First-principles data

crystal & symmetry & case & method & remark & formation energy E$_f$ [eV] \\
\hline
V2W & I4/mmm & neutral V vacancy, 27-atom cell, V-rich & HSE & doubtful: it includes the strain energy of another functional's geometry & 3.57 \\
CsMg3CdAs3 & Pmm2 & neutral Mg vacancy (site 1 of 3), 32-atom cell, from the pure elements & GGA-PBEsol & - & 2.90 \\
CdZn$_5$S$_5$Se & Cm & neutral vacancy on the S sublattice (site 4 of 5), 36-atom cell, from the pure elements & r²SCAN & - & 4.07 \\
Mg$_5$NiO$_6$ & C2/m & neutral vacancy on the O sublattice (site 2 of 2), 36-atom cell, from the pure elements & GGA-PBEsol & - & 5.80 \\